We ran rev-vdW-DF2 on neutral Cu in an interstitial position in antifluorite sodium monoxide (O-rich limit, 48-atom supercell) (remark: doubtful: it includes the strain energy of another functional's geometry) and found that its defect formation energy is 3.49 eV.
When ordered In1.5Al0.5O3 (Cm, no. 8) is calculated with PBEsol, the energy of formation is -1.92 eV per atom.
We ran PBE on the (100) surface of Ni2Cu (I4/mmm) (4.9 Å film) and found that its net moment is 0.39 μB per atom.
When Ge replacing Si in pentatitanium trisilicide (P63/mcm, no. 193) (16.7% Ge doping) is calculated with PBEsol, the lattice constant a is 7.419 Å, the lattice constant c is 5.087 Å, the mean distance from the doped site to its 11 nearest neighbours is 2.718 Å and the change in volume per atom is 0.691 %.